Calculations on Ni3Ti-type Pd3Hf (DFT-r2SCAN optimised crystal structure) with r2SCAN + Boltzmann transport with a constant relaxation time (remark: this method missed its lab check on Hall coefficients for a constant mean free path; a component's sign depends on the scattering that is assumed) yield an ordinary weak-field Hall coefficient at 295 K (negative if electron-like) (field along a) of 8.36 ×10⁻¹⁰ m³/C, an ordinary weak-field Hall coefficient at 295 K (negative if electron-like) (field along c) of 29.1 ×10⁻¹⁰ m³/C and an ordinary weak-field Hall coefficient at 295 K (negative if electron-like) (averaged over directions) of 15.3 ×10⁻¹⁰ m³/C.